First-principles data

According to r²SCAN+rVV10//rev-vdW-DF2, the reaction Br2* → 2 Br* on Mo/Si-terminated tetragonal MoSi2(110) (remark: the same calculation in rev-vdW-DF2 missed its lab check; no saddle, as the path falls straight to the products; a reactant or product has no intact minimum) has an apparent activation energy along the proposed path, relative to the reactant in the gas phase of -3.57 eV.
At the rev-vdW-DF2 level, the surface reaction MoOCl$_4$_ads → MoOCl$_3$_ads + Cl_ads on single-crystal Mo(111) (remark: this method missed its lab check; it probably has a faster way to split; no saddle, as the path falls straight to the products; a reactant or product has no intact minimum; further bonds break past the saddle) shows an apparent activation energy along the proposed path, relative to the reactant in the gas phase of -6.67 eV.
At the rev-vdW-DF2 level, H atom transfer from adsorbed SiH$_2$I$_2$ to the Si-terminated NbSi$_2$(10-12) surface, leaving SiHI$_2$* (remark: this method missed its lab check; it probably has a faster way to split; no saddle, as the path falls straight to the products; further bonds break past the saddle) shows an apparent activation energy along the proposed path, relative to the reactant in the gas phase of -1.35 eV.
According to optB88-vdW//rev-vdW-DF2, I2(a) → 2 I(a), RhAl(110), Al/Rh termination (remark: the same calculation in rev-vdW-DF2 missed its lab check; no saddle, as the path falls straight to the products; a reactant or product has no intact minimum) has an apparent activation energy along the proposed path, relative to the reactant in the gas phase of -2.99 eV.